Simulation summary

With revPBE, we obtain for HfVW (space group #74) a density of states within about 0.2 eV of the Fermi level of 1.261 states/eV per atom.

Calculations on a 2D sheet of Nb₂SSe₃ with PBE yield a density of states within about 0.2 eV of the Fermi level of 0.834 states/eV per atom.

With PBE+SOC, we obtain for B2 ZrCu (-0.75% (001) biaxial strain) a density of states within about 0.2 eV of the Fermi level of 1.390 states/eV per atom and a mean Fermi velocity of 2.950 10⁵ m/s.

Calculations on WN (tungsten mononitride) (space group #194) with PBE yield a density of states within about 0.2 eV of the Fermi level of 0.401 states/eV per atom and a mean Fermi velocity of 8.017 10⁵ m/s.

With r2SCAN, we obtain for tetragonal zirconium trialuminide (at 10 GPa) a density of states within about 0.2 eV of the Fermi level of 0.241 states/eV per atom.

With LDA, we obtain for Hf₂Cr₃CN₄ (space group #166) a density of states within about 0.2 eV of the Fermi level of 0.607 states/eV per atom, a spin polarisation near the Fermi level of 50.52 % and a largest spin moment on one atom of 2.534 μB.

With PBE, we obtain for Heusler TaRu2Al (space group Fm-3m) (remark: doubtful) a density of states within about 0.2 eV of the Fermi level of 0.033 states/eV per atom.

With PBE, we obtain for Mn₃FeAs₄ (space group #6) (in the Mn₃FeP₄ lattice) a density of states within about 0.2 eV of the Fermi level of 0.614 states/eV per atom, a spin polarisation near the Fermi level of -55.75 % and a largest spin moment on one atom of 1.422 μB.

With TPSS, we obtain for HfNbN₂ (space group #156) a density of states within about 0.2 eV of the Fermi level of 0.666 states/eV per atom and a mean Fermi velocity of 2.827 10⁵ m/s.

With r²SCAN+rVV10, we obtain for Ga₂AlSbN₂As₂ (space group #156) a density of states within about 0.2 eV of the Fermi level of 0.192 states/eV per atom.

With PBE, we obtain for SrCd₂Si₂ (space group #164) a density of states within about 0.2 eV of the Fermi level of 0.659 states/eV per atom.

With r2SCAN, we obtain for NiCo₂SiGe (space group #187) (+3% (0001) biaxial strain) a density of states within about 0.2 eV of the Fermi level of 1.043 states/eV per atom.